First-principles data

With r2SCAN-D4/SMD//B3LYP-D4, we obtain for the reaction of the F⁻ anion with GeCl₂(OH)–OGeH₃ (model compound for GeO₂) that cleaves the Ge–O linkage in water (3 added explicit waters, c(etchant) = 1 mol/L, along the associative path) (remark: this method missed its lab check) a Gibbs free energy barrier at 25 °C (largest rise from the reactants or any preceding minimum) of 25.2 kJ/mol and a base-10 logarithm of the per-bond Eyring rate in s⁻¹ at 25 °C and an etchant concentration of 1 mol L⁻¹ of 8.4.
Calculations on a single W adatom on one layer of pseudomorphic Nb on Mo(110) with transition-state theory on r2SCAN+rVV10 (remark: not checked against measurements; the added element's arrangement is assumed) yield a hop frequency per pathway in the easiest direction at 25 °C of 230000 s⁻¹, a hop frequency per pathway in the easiest direction at 100 °C of 5.2e+06 s⁻¹, a hop frequency per pathway in the easiest direction at 250 °C of 1.9e+08 s⁻¹ and a hop frequency per pathway in the easiest direction at 400 °C of 1.4e+09 s⁻¹.
Calculations on L1₂-ordered Pt₃Ag with r2SCAN yield a lattice parameter a of 3.9686 Å. Experiment gives it a = 3.89 Å (L1_2).
With rev-vdW-DF2, we obtain for adsorbed Ti(N(CH₃)₂)Cl₂ on the aluminum-terminated (110) surface of Al₃Ti a longest Ti-Cl bond length in the adsorbate of 2.39 Å.
With r2SCAN+rVV10, we obtain for EtCOOH adsorbed on bare Rh(111) (molecularly adsorbed at 1.01 per nm²) an E_def,surf of 0.05 eV, an adsorbate preparation energy of 0.13 eV, an interaction energy of adsorbate and substrate frozen in their adsorbed geometries of -1.25 eV and a nonlocal correlation contribution to the adsorption energy (dispersion) of -0.34 eV.
Calculations on Sn on Ga's site next to a vacancy of Zn in InGaZnO4 [P2/m] (Ga and Zn ordered in rows, charge 0, spin 1/2, about C1 symmetry, nucleus: In with 6 O at 2.13 to 2.22 Å, 2.22 Å from the atom with the most spin, the higher in isotropic coupling's size of 2 such) with PBEsol on HSE06 geometries (remark: this charge is never the stable one; the isotropic part lacks core polarization) yield an isotropic part of the ¹¹⁵In hyperfine interaction of -139 MHz and a ¹¹⁵In anisotropic HF coupling A_aniso (A∥ = A_iso + 2A_aniso) of 1.31 MHz.
Calculations on a 5-atom Ir cluster on Pt(111) (lowest form found, unreacted with the surface) with RPBE (remark: the same calculation in r2SCAN+rVV10 missed its lab check) yield a binding energy per atom relative to isolated adatoms (positive = bound) of 0.88 eV, a ΔE for detaching one adatom to infinite separation on the surface of 1.31 eV, an E_form per atom (vs. bulk metal) of 1.34 eV, an average energy per atom needed to remove all atoms of the cluster from the surface to vacuum as free atoms of 5.19 eV and a fragmentation energy into adsorbed clusters of 3 and 2 atoms of 1.50 eV.
Calculations on a slab model of the tetragonal Hf₀.₅Zr₀.₅O₂ (112) surface (P42/nmc, free-standing, 8 cation layers) (indexed on a 3.6 × 3.6 × 5.2 Å cell, Hf and Zr in alternate planes, with 1 × (3 O replaced by 2 N) on each face per 37 Å² cell) with one-shot HSE06 on r2SCAN+rVV10 orbitals and geometries (remark: not checked against measurements; it may have no barrier to the lower form; only metastable; the k-mesh can miss a band edge) yield an electron affinity from the bulk band edge for the surface with the higher vacuum level of 0.97 eV and a depth of the bulk conduction band minimum below vacuum on the lower-vacuum-level side of 0.89 eV.
With r2SCAN on HSE06 geometries, we obtain for a lattice vacancy paired with interstitial F (V_Si–Fᵢ) in diamond cubic elemental silicon [No. 227] (q = -1, S = 1, approx. C3v) (remark: such values missed their lab check; not corrected for spin contamination) an axial ZFS D_SS from the spin-spin interaction alone of 656 MHz and an absolute value of the rhombic ZFS parameter E (spin-spin part) of 0.00 MHz.
With r2SCAN+rVV10, we obtain for adsorbed CF₄ on a bare monoclinic HfO₂ (-111) surface (molecularly adsorbed at 0.76 per nm²) a min. d(F–Hf), adsorbate F to surface Hf of 2.62 Å and a largest Δd(C-F) on adsorption of 0.021 Å.
With harmonic transition-state theory on r2SCAN+rVV10//rev-vdW-DF2, we obtain for the reaction H2* + F* → HF* + H* on Si-terminated C49-TiSi2(021) (axes a < c < b) (remark: the same calculation in rev-vdW-DF2 missed its lab check on barriers) a log10 of the site-normalized forward rate constant in s⁻¹ at unit coverages, 200 °C of -3.6, a log10 of the site-normalized forward rate constant in s⁻¹ at unit coverages, 300 °C of -1.4, a log10 of the site-normalized forward rate constant in s⁻¹ at unit coverages, 400 °C of 0.1 and a common logarithm of the rate constant of the back reaction in s⁻¹ per site, at 300 °C and unit coverages of 7.7.
With HSE06, we obtain for S on O's site in monoclinic ZrO2 [P21/c] (on the O site with 3 Zr neighbours at a mean 2.09 Å, net spin 0 μB at charge 0 and 1 μB at charge -1) (remark: the host also self-traps holes; such energies were too low in their lab check) a vertical photoluminescence energy for hole capture at charge -1 of 4.30 eV.